First-principles data

formula  symmetry  case  theory  remark  result
Ga₃In₃P₄Sb₂  P3m1  -  LDA  doubtful: it includes the strain energy of another functional's geometry  E_form -0.15 eV per atom
Al₃RhCo₂  Cmmm  on the lattice of Ru2RhAl3  HISS+SOC  -  density of states N(E) averaged over approximately EF ± 0.2 eV 0.174 states/eV per atom